At the r2SCAN level, a pair of substitutional tungsten (replacing copper) and interstitial nitrogen atoms in cubic Cu (Fm-3m) (108-site cell, d_pair = 4.10 Å, 1 host neighbor in common, CN(N–Cu) = 6) shows a change in relaxation volume upon pair formation of 0.1 Å^3, a maximum host-atom displacement of 0.17 Å, a W Bader charge of 0.56 e, a closest W-Cu contact of 2.53 Å, an off-centre shift of tungsten relative to its lattice site of 0.04 Å and a N Bader charge of -1.21 e.
At the r2SCAN level, the F-N pair (F off-centre on a vacant Al site and interstitial N) in Al (Fm-3m) (108-site supercell, 2.69 Å apart, sharing 1 host neighbour, F beside 3 Al, N beside 4 Al) shows a change in relaxation volume upon pair formation of 0.0 Å^3, a maximum host-atom displacement of 0.25 Å, a F Bader charge of -1.03 e, a closest F-Al contact of 1.91 Å, an off-centre shift of fluorine relative to its lattice site of 1.55 Å and a N Bader charge of -2.46 e.